KNaBa7Al12O24Te [R3m] was studied in r2SCAN, where its atomic volume equals 19.6 Å³ per atom.

Ca4V2O9 [P21/c] was studied in r2SCAN+U, where its ΔH$_f$ equals -3.01 eV atom⁻¹.

Within r2SCAN+rVV10, GaGeAsO$_6$ [No. 149] is found to have a bulk modulus of 226 GPa.

Ba2Be2HfO6 [R-3m] was studied in r2SCAN, where its ΔH$_f$ equals -3.23 eV atom⁻¹.

Within r2SCAN, Heusler Co$_2$NbSn is found to have a ΔH$_f$ of -0.13 eV atom⁻¹.

Mg$_3$Al$_2$O$_6$ [No. 166] was studied in r2SCAN, where its ΔH$_f$ equals -3.04 eV atom⁻¹.

Within RPBE, TaFe$_3$ [No. 194] (compare: mixture) is found to have an electronic band gap from the Hammer–Hansen–Nørskov (RPBE) functional of 0.00 eV.

Within r2SCAN+rVV10, Sr$_2$MgN$_2$ [No. 139] is found to have an atomic volume of 19.9 Å³ per atom.